With r2SCAN+rVV10, we obtain for Al1 Cu1 Hg3 O5 (P2₁) a net magnetic moment μ of 0.0 μB/atom.